Cs2N2F (C2/m) by PET-MAD-S 1.6 (machine-learned potential) → shear modulus (Hill average) 7.47 GPa, Young's modulus (Hill average) 19.71 GPa, Poisson's ratio (Hill average) 0.320, longitudinal speed of sound in a polycrystal 2.636 km/s, transverse speed of sound in a polycrystal 1.358 km/s, elastic Debye temperature 153.5 K